DFT results

transition-state theory on r2SCAN+rVV10 predicts that the reaction [C4H9S]* + MoCl5 → Cl* + [C4H9S]MoCl4 at a full inhibitor layer of butanethiol (bound by BuSH → C4H9S* + ½ H2; 5.9 per nm²), less one molecule per cell, on bare Cu(100) (1.01 nm² cell, gas at 10 Pa) (remark: not checked against measurements; from a constrained structure, not a true saddle; the reference layer relaxed to a lower form; the top may be a constrained point on the way into the layer; with estimated vibrations) has a log10 of the fraction of impinging molecules that react at 400 °C of 0.0.
r2SCAN+rVV10 predicts that the reaction Mo(NMe2)3* + H2 → MoH(NMe2)2* + HNMe2 on methylated amorphous SiO2 (a model of SiOCH), with 2.8 Si-CH3 and 1.4 OH per nm², carrying the product of O-H* + Mo(NMe2)4 → O-Mo(NMe2)3* + HNMe2 (lateral cell area: 1.45 nm²) (remark: one patch of a glass that a learned potential made; the reference surface isn't in its lowest form; the reference surface relaxed to a lower form; the slab may have a lower form) has a dTS(H–N) of the bond formed in the reaction of 1.37 Å, a dTS(Mo–H) of the bond formed in the reaction of 1.88 Å, a H-H distance at the transition state, for a bond that the reaction breaks of 0.98 Å, a Mo–N separation at the saddle point for the bond that breaks of 2.07 Å, a lower bound on the imaginary frequency along the reaction coordinate at the transition state of 1098 cm-1 and a zero-point vibrational energy (ZPVE) correction to the transition-state energy vs separated reactants of 0.14 eV.
optB88-vdW//r2SCAN+rVV10 predicts that the reaction [C4H10Si]H* + Ru(EtCp)2 → [C4H10Si]Ru(EtCp)* + EtCpH (Ru(EtCp)2 = bis(ethylcyclopentadienyl)ruthenium) at a full inhibitor layer of butylsilane (bound by SiH3(nBu) → SiC4H11* + ½ H2; 5.6 per nm²) on bare TiN(100) slab (lateral cell area: 1.78 nm²) (remark: not checked against measurements; from a constrained structure, not a true saddle; other bonds change too) has a ΔETS (vs. separated reactants) of 7.25 eV and an energy barrier with respect to the adsorbed state of 7.88 eV.
transition-state theory on ωB97M-V//r2SCAN+rVV10 predicts that H2O adsorbed on a full inhibitor layer of 1-hexyne (bound by BuCCH + OH* → C6H9* + H2O; 5.0 per nm²) on a-HfO2 with an OH site density of 6.7 sites/nm² (lateral cell area: 1.19 nm²) (remark: r2SCAN+rVV10 missed its lab check on layers' densities and losses; one patch of a glass that a learned potential made; the reference surface relaxed to a lower form) has an Arrhenius E_des for intact molecular desorption at 250 °C of 0.81 eV, a lg(k_des/s⁻¹), molecular desorption, T = 150 °C of 6.9, a lg(k_des/s⁻¹), molecular desorption, T = 250 °C of 8.8, a lg(k_des/s⁻¹), molecular desorption, T = 350 °C of 10.1 and a lg(k_des/s⁻¹), molecular desorption, T = 450 °C of 10.9.
r2SCAN+rVV10 predicts that MoCl5 adsorbed on a full inhibitor layer of octylphosphonic acid (bound by OctPO3H2 → OctPO3H2*; 4.5 per nm²) on amorphous Al2O3 with 7.2 OH per nm² (1.11 nm² cell) (remark: not checked against measurements; one patch of a glass that a learned potential made; the reference layer relaxed to a lower form; the slab has a lower form) has a ΔE_ads for the molecularly adsorbed state (negative = stable) of -0.58 eV.
r2SCAN+rVV10 predicts that H2 adsorbed on a full inhibitor layer of 1,3-dimethylimidazol-2-ylidene (bound by IMe → C5H7N2* + ½ H2; 3.8 per nm²) on bare Ru(0001) surface (lateral cell area: 1.57 nm²) (remark: this method missed its lab check on layers' densities and losses) has a ΔE_ads for the molecularly adsorbed state (negative = stable) of -0.06 eV.
r2SCAN+rVV10 predicts that the reaction Mo(CO)6 → Mo(CO)5* + CO* at a full inhibitor layer of butyltrihydroxysilane (bound by Si(nBu)(OH)3 → SiC4H11O3* + ½ H2; 5.2 per nm²), less one molecule per cell, on bare Mo(110) (1.54 nm² cell) (remark: not checked against measurements; from a constrained structure, not a true saddle; the reference layer relaxed to a lower form) has a ΔETS (vs. separated reactants) of 3.82 eV, an energy barrier with respect to the adsorbed state of 4.28 eV and a change in transition-state energy on inhibition, inhibited minus uninhibited, most favourable site on each surface of 9.13 eV.
optB88-vdW//r2SCAN+rVV10 gives tricarbonyl(trimethylenemethane)ruthenium adsorbed on a full inhibitor layer of butanethiol (bound by BuSH + OH* → C4H9S* + H2O; 5.8 per nm²) on (0001)-oriented hexagonal La2O3 with a hydroxyl-terminated surface carrying 10.0 OH sites per nm² (lateral cell area: 1.20 nm²) (remark: not checked against measurements; the slab has a lower form; the surface has many forms, and lower ones may exist) a ΔE_ads for the molecularly adsorbed state (negative = stable) of -0.48 eV.
ωB97M-V//r2SCAN+rVV10 gives the reaction N-H* + Hf(NMe2)4 → N-Hf(NMe2)3* + HNMe2 (Hf(NMe2)4 = tetrakis(dimethylamido)hafnium) at a full inhibitor layer of (3-aminopropyl)triethoxysilane (bound by APTES → SiC9H22NO3* + H*; 1.7 per nm²) on a-Si3N4 slab terminated by NH2 (4.3 nm⁻²) and NH (4.3 nm⁻²) (lateral cell area: 1.16 nm²) (remark: not checked against measurements; its edge-sharing tetrahedra may be unusually reactive; one patch of a glass that a learned potential made; the reference layer relaxed to a lower form; the slab has a lower form) a reaction energy with the products still adsorbed, referenced to the separated reactants of -1.47 eV.
rev-vdW-DF2//r2SCAN+rVV10 predicts that the reaction Mo(C6H6)2 → Mo(C6H6)* + C6H6 on a-TiO2 with an OH site density of 4.1 sites/nm² (lateral cell area: 1.46 nm²) (remark: r2SCAN+rVV10 missed its lab check on barriers; a lower path may exist; a spin crossing wasn't calculated; a structure isn't fully relaxed; one patch of a glass that a learned potential made; the saddle covers only part of the step; the saddle may be that of another motion) has a ΔETS (vs. separated reactants) of 0.09 eV.
transition-state theory on r2SCAN+rVV10 predicts that the reaction Hf(MeCp)2Me2 → Hf(MeCp)Me2* + MeCp* (Hf(MeCp)2Me2 = dimethylbis(methylcyclopentadienyl)hafnium) at a full inhibitor layer of bis(dimethylamino)dimethylsilane (bound by SiMe2(NMe2)2 → SiC4H12N* + C2H6N*; 1.3 per nm²) on bare W(110) surface (1.48 nm² supercell, gas pressure 10 Pa) (remark: not checked against measurements; from a constrained structure, not a true saddle; the final products' energy is unknown; the inhibitors move aside, over an unknown barrier; with estimated vibrations) has a log10 of the net turnover frequency in s⁻¹ at 150 °C, neglecting competing reactions of -47.0, a log10 of the net turnover frequency in s⁻¹ at 250 °C, neglecting competing reactions of -38.7 and a log10 of the net turnover frequency in s⁻¹ at 350 °C, neglecting competing reactions of -33.0.
transition-state theory on optB88-vdW//r2SCAN+rVV10 (no better than guessing on published processes) predicts that the initial uptake of bis(ethylbenzene)molybdenum with no inhibitor on TiN(111) having a complete layer of O at the next N positions with H on one O in three, as against amorphous SiO2 with 4.1 OH/nm² (precursor supplied at 10 Pa) (remark: r2SCAN+rVV10 missed its lab check on sticking probabilities; first steps on ideal surfaces, not a film's selectivity; one patch of a glass that a learned potential made; the limits are for a further step that takes 1 s or no time; the slab has a lower form; this approach missed its lab check on selectivity; uptake on SiO2 is rough) has a lower limit of log10 of the uptake rate on oxidised TiN over that on SiO2 at 150 °C of -10.6, a lower limit of log10 of the uptake rate on oxidised TiN over that on SiO2 at 250 °C of -7.6, a lower limit of log10 of the uptake rate on oxidised TiN over that on SiO2 at 350 °C of -6.2, a log10 of the oxidized-TiN/SiO2 uptake rate ratio, upper limit, at 150 °C of 3.2, a log10 of the oxidized-TiN/SiO2 uptake rate ratio, upper limit, at 250 °C of -3.3 and a log10 of the oxidized-TiN/SiO2 uptake rate ratio, upper limit, at 350 °C of -0.4.
transition-state theory on optB88-vdW//r2SCAN+rVV10 gives MoCl5 adsorbed on a full inhibitor layer of trimethoxy(propyl)silane (bound by Si(nPr)(OMe)3 → SiC6H15O3* + ½ H2; 1.4 per nm²), less one molecule per cell, on bare Co(0001) surface (1.47 nm² supercell, gas pressure 10 Pa) (remark: not checked against measurements; its electronic state is in doubt; with estimated vibrations) a log10 θeq of the intact molecule at 400 °C, neglecting reactions of 0.0.
HSE06-D3(BJ)//r2SCAN+rVV10 gives the reaction Mo(C6H6)2 → Mo(C6H6)* + C6H6 on amorphous MoO3, OH coverage 4.1 nm⁻² (native MoOx model) (lateral cell area: 1.46 nm²) (remark: not checked against measurements; a structure isn't fully relaxed; one patch of a glass that a learned potential made; other bonds change too) a reaction energy including product desorption, relative to the separated reactants of -1.49 eV.